{"compound": "AlMeCl2 adsorbed on bare monoclinic ZrO2(-111)", "system": "molecular adsorbate, areal density 0.75 nm⁻²", "method": "RPBE-D3//r2SCAN+rVV10", "remark": "not checked against measurements; counts from the monomer, though the vapour can be largely dimers", "adsorption energy (negative if bound) [eV]": -2.70}